| formula | space group | functional | energy of formation [eV/atom] |
|---|---|---|---|
| SrCuBSe3 | P63/m | HSE06 | -0.87 |